Formula; Space group; Theory; Shear modulus [GPa]; Young's modulus [GPa]
Cd3In2Se6; P3m1, trigonal; r²SCAN+rVV10; 12; 34
MgV47N24; Cm, monoclinic; DFT (r2SCAN); 148; 378